An O atom (bonded to 2 In and 1 Ga; 3.14 Å from the defect) at an O vacancy holding two H (charge 0; as two H on metals; the missing O was bonded to 1 In, 1 Ga and 1 Zn; nearest metals Ga at 1.9 Å, Zn at 2.3 Å, In at 2.5 Å, Ga at 2.8 Å and Ga at 3.1 Å) in non-crystalline InGaZnO4 was studied in LAK on r²SCAN geometries (remark: such values missed their lab check; a learned potential made the glass; includes a lasting rearrangement of the glass), where its ¹⁷O quadrupolar coupling constant C_Q equals 5.39 MHz.